{"formula": "Ga4TeSSe2", "sg": "P3m1", "xc": "PBE+D3", "E_f [eV per atom]": -0.5}